[HSE] CFe2Sn2Y2 (space group C2/m), (010) face, 8.1 Å thick layer: total magnetic moment per atom = 0.6 Bohr magnetons per atom
[HSE] Au4Cu2Zn3 (space group C2/m), (010) face, 3.8 Å thick layer: calculated band gap = 0.0 eV
[HSE] C2HfN2Ti7 (space group Pmm2), neutral V_C (site 1 of 2), cell size N_atoms = 36: DOS within ~0.4 eV of EF = 0.409 states/eV per atom
[r²SCAN] BaPdAs, (11-20) film, about 9 Å thick, with Ni for the outermost Pd: E_vac − EF = 3.1 eV
[GGA-PBEsol] Cs4Ag2PBi (space group Amm2), neutral Ag vacancy, 32-atom cell, from the pure elements: formation energy = 1.1 eV
[MS-B86bl] BiO3V (space group Pnma), (100) face, 11.2 Å thick layer: total magnetic moment per atom = 0.4 Bohr magnetons per atom
[OFR2] C2InNb4Ni (space group P-6m2), neutral Nb_i, cell size N_atoms = 32: DOS within ~0.4 eV of EF = 0.540 states/eV per atom
[HSEsol] N5V2W3 (space group P-6m2): DOS within ~0.4 eV of EF = 0.316 states/eV per atom
[MS1] SrTl, (110) film, about 8 Å thick: E_vac − EF = 3.2 eV
[r²SCAN] GaNSr (space group P4/nmm), (100) face, 13.2 Å thick layer: average nearest-neighbor distance = 2.075 Å, geometric slab thickness excluding atomic radii = 11.39 Å, minimum interatomic distance = 1.794 Å
[r²SCAN] CaIn2Ni (space group Cmcm), (001) face, 3.8 Å thick layer: calculated band gap = 0.0 eV
[r²SCAN+D3(BJ)] Ga2InMg5 (space group C222) (remark: doubtful: it includes the strain energy of another functional's geometry): formation enthalpy = -0.1 eV per atom
[GGA-PBEsol] MgPbS2 (space group R-3m), (11-20) surface, 7.8 Å film: electron affinity (EA) = 3.3 eV
[GGA-PBEsol] AgBi2CuIn12 (space group I4/mmm): formation enthalpy = 0.1 eV per atom
[r²SCAN+D3(BJ)] In3GaSe2S2 (space group P3m1), Te substituting for S (site 4 of 4), 1 in 12: unit-cell edge length a = 3.890 Å, c = 33.20 Å, average distance from the dopant site to its 3 nearest neighbors = 2.786 Å, ΔV_atom/V_atom = 1.748 %
[r²SCAN] trigonal silver fulminate (AgNCO) (space group R-3), Ge substituting for C, 1 in 6: c = 5.623 Å, mean separation between the doped site and its nearest neighbour (NN) = 1.773 Å, ΔV_atom/V_atom = -0.572 %
[r²SCAN+rVV10] CoF2O6S2 (space group P-3): total magnetic moment per atom = 0.3 Bohr magnetons per atom
[HSE] Ni6AuAg3InSn (space group P3m1): formation enthalpy = 0.1 eV per atom
[r²SCAN+rVV10] GeSi6 (space group I41/amd), As substituting for Si (site 2 of 3), 8.33% As: calculated largest eigenvalue gap in the neighborhood of the Fermi level = 0.250 eV, calculated energy of the lowest unoccupied state relative to the highest occupied state = 0.000 eV
[LDA] SnGeAs4Te8 (space group C2/m) (remark: doubtful: it includes the strain energy of another functional's geometry): energy of mixing ΔE_mix (reference states: GeAs2Te4 and SnAs2Te4, both in space group R-3m) = 4.026 meV/atom
[GGA-PBEsol] chalcopyrite As2MgSi, Pd_Mg, site fraction 1/16: energy of substitution = 1.4 eV
[r²SCAN] Cu3Nb2Si (space group P6_3/mmc), Cr_Nb, site fraction 1/12: unit-cell edge length a = 4.877 Å, c = 7.835 Å, average distance from the dopant site to its 16 nearest neighbors = 2.867 Å, ΔV_atom/V_atom = -0.556 %
[GGA-PBEsol] N6Ti5Zr (space group P4/mmm), neutral N_i, cell size N_atoms = 48: DOS within ~0.4 eV of EF = 0.386 states/eV per atom
[mBEEF] ScPt2Si (space group Cmcm), (110) surface, 6.9 Å film (remark: doubtful: it includes the strain energy of another functional's geometry): surface formation energy = 2.0 J/m2